DFT results

| Formula | Case | Theory | Remark | Result |
|---|---|---|---|---|
| amorphous In-Zn-O with In:Zn = 1:5 | In atom (bonded to 4 O and 1 H; to 5 O without the defect; 1.91 Å from the defect) at an O vacancy holding one H (charge +1; as H on metal; the missing O was bonded to 1 In and 3 Zn; nearest metals In at 2.0 Å, Zn at 2.1 Å, Zn at 2.3 Å, Zn at 3.1 Å and Zn at 3.2 Å) | r²SCAN | such values missed their lab check, which had only other elements; a learned potential made the glass | ¹¹⁵In C_Q -190 MHz; ηQ 0.85 |
| loss of one H atom from adsorbed NH3 to the Ir(111) surface, leaving NH2* and H*, at a CO precoverage of 7.8 per nm² | 1.03 nm² surface supercell | rev-vdW-DF2 | this method missed its lab check on clean surfaces' barriers; the layer rearranges into a higher form than its reference, and a lower one may exist | forward barrier Ea,fwd, referenced to the adsorbed reactant 1.39 eV; reverse reaction barrier with respect to separately adsorbed products 1.01 eV; saddle-point energy with respect to the gaseous reactant 0.48 eV; ΔEa,app (covered − clean), with gas-phase reference states 0.46 eV |
| bare (110)-oriented Mo | band of the symmetric Mo-Si stretch of SiH bonded to three Mo (one mode per cell) at the reacting site after the step SiH3(NiPr2) → SiH3* + NiPr2*, 1.1 nm² supercell | GGA-PBEsol | not checked against measurements; the product may have lower forms | IR intensity per cell with the field normal to the surface 0.7 km/mol |
| carbon interstitial (C_i) in the vicinity of the Al2O3–4H-SiC(0001) interface | 1.1 Å into the amorphous Al2O3 from interface 1, the Si face, (0001), of 4H-SiC against Al2O3, bonded to 1 Al + 2 O at charge +2, bonded to 3 Al + 1 O at charge -2, Fermi level at the VBM of 4H-SiC, against graphite | HISS | one site in one model; includes a wider rearrangement of the stack; not checked against measurements | formation energy, charge state +1 2.49 eV; formation energy, charge state 0 4.23 eV |